We ran r2SCAN+rVV10 on Cs$_3$KNa$_2$Y$_2$O$_2$F$_{10}$ [C2/c] and found that its formation energy is -3.33 eV/atom.

When Nb$_2$SrO$_4$ [Pbcm] is calculated with r2SCAN meta-GGA, the net magnetic moment is 0.00 μB/atom.

We ran r2SCAN meta-GGA on ZnBeSi$_2$P$_4$ [I$\bar{4}$] and found that its lattice thermal conductivity along a at 300 K by the Boltzmann equation in r2SCAN is 40.48 W/(m K), its lattice thermal conductivity along b at 300 K by the Boltzmann equation in r2SCAN is 40.48 W/(m K), its lattice thermal conductivity along c at 300 K by the Boltzmann equation in r2SCAN is 37.37 W/(m K), its free path beyond which half of the heat is carried at 300 K by the Boltzmann equation in r2SCAN is 498.1 nm, its mean lattice thermal conductivity with one isotope of each element at 300 K by the Boltzmann equation in r2SCAN is 42.22 W/(m K) and its share of the heat-carrying phonons' scattering that is by four-phonon collisions at 300 K by the Boltzmann equation in r2SCAN is 5.2 %.

We ran r2SCAN+rVV10 on Sn$_4$GaInK$_2$ [P2$_1$] and found that its lattice thermal conductivity along a at 300 K by the Boltzmann equation in r2SCAN is 1.37 W/(m K), its lattice thermal conductivity along b at 300 K by the Boltzmann equation in r2SCAN is 1.39 W/(m K), its lattice thermal conductivity along c at 300 K by the Boltzmann equation in r2SCAN is 1.46 W/(m K), its free path beyond which half of the heat is carried at 300 K by the Boltzmann equation in r2SCAN is 67.5 nm, its mean lattice thermal conductivity with one isotope of each element at 300 K by the Boltzmann equation in r2SCAN is 1.41 W/(m K) and its share of the heat-carrying phonons' scattering that is by four-phonon collisions at 300 K by the Boltzmann equation in r2SCAN is 7.2 %.

When Hg$_2$MgEr [Fm$\bar{3}$m] is calculated with r2SCAN meta-GGA, the bulk modulus is 73 GPa.

Experiment gives SnPbF4 (fluorite, Fm-3m) a band gap of 3.5 eV (quenched to room temperature). When alpha-SnPbF$_4$ [P4/nmm] is calculated with HSE06 with spin-orbit coupling, the theoretical band gap is 4.13 eV.

We ran PBEsol with ACBN0's U's on Ti$_4$Pd$_3$BaO$_{12}$ [I23] and found that its theoretical band gap by ACBN0 is 0.82 eV.

When Ta$_4$Tl$_3$O$_{12}$ [R$\bar{3}$m] is calculated with r2SCAN meta-GGA, the density is 8.54 g/cm³, the energy above competing phases is 80 meV/atom, the cohesive energy is 6.27 eV/atom and the states at Fermi level is 0.40 per eV per atom.